Computed values

When a substitutional Zn impurity in diamond (carbon) (defect conc. 1E20/cm³, zero charge, 2 unpaired e⁻) is calculated with HSE06 (partly with r2SCAN force constants) + T-matrix and Boltzmann transport (remark: the same calculation in r2SCAN missed its lab check; leaves out scattering by the defect's spin or reorientation; rough, as its spin state depends on the k-points), the κ$_{L}$ at 200 K is 429 W/m-K, the κ$_{L}$ at 400 K is 369 W/m-K and the κ$_{L}$ at 600 K is 365 W/m-K.

We ran HSE06 (partly with r2SCAN force constants) + T-matrix and Boltzmann transport on an interstitial As atom in baddeleyite-type hafnium dioxide (direction-averaged, q = +3, n$_{def}$ = 1e20 cm⁻³, carrier-phonon scattering not included) (remark: the same calculation in r2SCAN missed its lab check on dopants that give free carriers; the defect's scattering is probably a little low; the host's anharmonic force constants fit less well than usual) and found that its κ$_{L}$ at 200 K is 13.4 W/m-K, its κ$_{L}$ at 400 K is 7.53 W/m-K and its κ$_{L}$ at 600 K is 5.45 W/m-K.

When an interstitial Al atom in indium gallium zinc oxide (ZnInGaO$_{4}$) (R3m) (ordered cell, q = +3, no phonon-electron scattering, n$_{def}$ = 1e20 cm⁻³, isotropic average) is calculated with r2SCAN + T-matrix and Boltzmann transport (remark: this method missed its lab check on dopants that give free carriers; the defect's scattering is probably a little low; the real, disordered material conducts heat much less well), the κ$_{L}$ at 200 K is 22.0 W/m-K, the κ$_{L}$ at 400 K is 11.5 W/m-K and the κ$_{L}$ at 600 K is 7.97 W/m-K.

When substitutional Pb on the Mg site in magnesia (MgO) (Fm$\bar{3}$m) (charge state +2, free-carrier scattering neglected, defect concentration 1 × 10²⁰ cm⁻³) is calculated with PBEsol (partly with r2SCAN force constants) + T-matrix and Boltzmann transport (remark: the same calculation in r2SCAN missed its lab check on dopants that give free carriers; the defect's scattering is probably a little low), the κ$_{L}$ at 200 K is 44.9 W/m-K, the κ$_{L}$ at 400 K is 27.3 W/m-K and the κ$_{L}$ at 600 K is 18.8 W/m-K.